Computed values

orthorhombic ZrTi₃Pd₂ [Amm2]; LAK (remark: doubtful: it includes the strain energy of another functional's geometry); energy of mixing ΔE_mix (reference states: Zr₂Pd and Ti₂Pd, both in space group I4/mmm) 30.41 meV per atom